Computed values

## ZrSi2 [Cmcm], carbon interstitial (C_i), another low site, C next to 3 Si and 2 Zr, 1.83 Å from the nearest ideal Si site
r2SCAN results
minimum C-Si distance: 1.85 Å
minimum C-Zr distance: 2.15 Å

## TaSi2 [P6_222], V_Si–C complex, C next to 5 Si and 5 Ta
r2SCAN results
minimum C-Si distance: 2.38 Å
minimum C-Ta distance: 2.40 Å
distance from C to the nearest ideal Si lattice site (vacant): 0.13 Å